crystal; symmetry; case; functional; result
Nb3VS8; Imm2; -; PBEsol+DMFT; "maximum long-time d-shell magnetic moment in the paramagnetic phase 0.782 μB; largest unscreened (instantaneous) d-shell local moment 1.906 μB; quasiparticle mass renormalisation 1.402"
Ni7Cr; P-6m2; -; PBEsol+DMFT; "maximum long-time d-shell magnetic moment in the paramagnetic phase 1.842 μB; largest unscreened (instantaneous) d-shell local moment 2.708 μB"
Fe; I4/mmm; indium substitutional, sublattice concentration 1/36; PBEsol+DMFT; "maximum long-time d-shell magnetic moment in the paramagnetic phase 0.936 μB; largest unscreened (instantaneous) d-shell local moment 2.032 μB"
Ti2Sr2As2OF2; I4/mmm; -; PBEsol+DMFT; "maximum long-time d-shell magnetic moment in the paramagnetic phase 0.287 μB; largest unscreened (instantaneous) d-shell local moment 1.487 μB"